Simulation summary

Within B2GP-PLYP-D3(BJ)//ωB97X-D3(BJ), gaseous BMe(OMe)2 (name: dimethoxy(methyl)borane) (remark: not checked against measurements) is found to have an IP_vert of 10.60 eV and an adiabatic ionisation potential (AIP) of 10.01 eV. Within PBE0-D3(BJ)//ωB97X-D3(BJ), gaseous Nb(OH)2 (name: dihydroxoniobium) (remark: not checked against measurements) is found to have an IP_vert of 7.18 eV, an adiabatic ionisation potential (AIP) of 7.10 eV, an EA_v of 0.23 eV, an EA (adiabatic) of 0.26 eV and a vertical detachment energy of the anion of 0.25 eV. gaseous Ta(NEt)I3 (name: (ethylimido)triiodotantalum) was studied in r2SCAN-D4//ωB97X-D3(BJ) (remark: not checked against measurements), where its IP_vert equals 8.53 eV, its adiabatic ionisation potential (AIP) equals 8.45 eV and its EA (adiabatic) equals 1.57 eV. gaseous SnCl3(OMe) (name: trichloro(methoxo)tin) was studied in ωB97M-V//ωB97X-D3(BJ) (remark: not checked against measurements), where its IP_vert equals 10.85 eV, its adiabatic ionisation potential (AIP) equals 9.94 eV, its EA_v equals 0.86 eV, its EA (adiabatic) equals 2.23 eV and its vertical detachment energy of the anion equals 3.46 eV.